Simulation summary

* Cu (#225), decohesion at a (111) layer of iridium atoms substituting for copper, 4.52 Ir per nm² or 1 per 4 primitive cells of the plane, neutral cell, cut between atomic planes 2.06 Å apart: RPBE on rescaled r2SCAN geometries (remark: the same calculation in r2SCAN missed its lab check) segregation energy per Ir atom from the bulk to the relaxed fracture surface (negative for an embrittler) 0.34 eV, change in relaxed work of separation ΔW_sep/W_sep,0 relative to the pure crystal 10.3 %